Simulation summary

When interstitial Ga in Ga2O3 [Pbcn] (in the growth that favours it most) is calculated with r2SCAN with HSE06 band edges (remark: further charges may be stable), the defect formation energy at the valence band maximum (q = +3) is -4.28 eV and the defect formation energy at the valence band maximum (q = +1) is 3.08 eV.

When N at the Te position in tetradymite Bi₂Te₂S is calculated with HSE, the acceptor ionization energy (0/-) is 0.00 eV and the (0/-) thermodynamic transition level below the conduction band edge is 0.78 eV.

We ran DD-RSH-CAM on Si on Al's site in MgAl2O4 [Cmcm] and found that its (+/-) thermodynamic transition level above the valence band edge is 7.24 eV and its (+/-) thermodynamic transition level below the conduction band edge is 1.85 eV.

We ran r2SCAN+rVV10 on a random alloy of CuₓAg₁₋ₓAlTe₂ (x = 0.375) [I-42d, No. 122] and found that its average Cu–Te bond length is 2.59 angstrom and its average Ag–Te bond length is 2.76 angstrom.

We ran HSE on Li on Mg's site in MgCd3Te4 [P-43m] (remark: further charges may be stable) and found that its (+/-) thermodynamic transition level above the valence band edge is 0.12 eV and its (+/-) thermodynamic transition level below the conduction band edge is 1.87 eV.

We ran r2SCAN+rVV10 on a random alloy of (ScₓAl₁₋ₓ)₂Te₃ (x = 0.9375) [Fddd, No. 70] and found that its average Sc–Te bond length is 2.92 angstrom and its average Al–Te bond length is 2.84 angstrom.

We ran r²SCAN on the (101) facet of tetragonal hafnium(IV) oxide (terminated by O over O and 2 Hf, from the bulk band edges) and found that its ionization energy is 7.53 eV.

We ran r2SCAN with HSE06 band edges on interstitial Mg in KMgP3O9 [P-6c2] (in the growth that favours it most) (remark: further charges may be stable) and found that its defect formation energy with E_F halfway between the VBM and CBM is 2.89 eV.

When Si on Al's site next to Zr on Al's site in alpha-Al2O3 [R-3c] is calculated with HSE (remark: some electrons of Si_Al–Zr_Al(-3) may be the host's own), the (2-/3-) thermodynamic transition level above the valence band edge is 7.68 eV and the (2-/3-) thermodynamic transition level below the conduction band edge is 0.43 eV.

We ran r²SCAN on the (10-11) surface of Ni5P2 [P63cm] (ending in Ni (out of NiP) over P) and found that its vacuum work function is 4.85 eV.

We ran r2SCAN with HSE06 band edges on an O interstitial in triclinic ordered Ga₁.₇₅Al₀.₂₅O₃ [P-1, No. 2] (Δμ at the growth limit of lowest defect ΔH_f) (remark: further charges may be stable) and found that its defect formation energy with E_F halfway between the VBM and CBM is 3.41 eV.

When Sn on Ga's site next to Te on As's site in zinc-blende GaAs [F-43m] is calculated with r²SCAN, the (2+/0) thermodynamic transition level above the valence band edge is 0.93 eV.